[HISS] C on O's site with added H near the interface of amorphous Al2O3 on β-Ga2O3(-201), 0.8 Å into the β-Ga2O3 from interface 1 (remark: one site in one model; a metastable level in HSE06; the passivant doesn't stay bonded at the defect; includes a wider rearrangement of the stack; the same calculation in HSE06 missed its lab check): ε(+4/+3) above the β-Ga₂O₃ valence band maximum = 2.82 eV, ε(+3/+2) above the β-Ga₂O₃ valence band maximum = 4.41 eV
[TASK] V_O–H complex near the a-SiO₂/β-Ga₂O₃(-201) interface, 1.0 Å into the β-Ga2O3 from interface 1 (remark: one site in one model; a metastable level in HSE06; the passivant doesn't stay bonded at the defect; the defect moves or rebonds away from this site; a nearby site is lower; a lower state of another sort isn't counted; includes a wider rearrangement of the stack; its depth differs with its charge; the same calculation in HSE06 missed its lab check): ε(+3/+2) above the β-Ga₂O₃ valence band maximum = 1.91 eV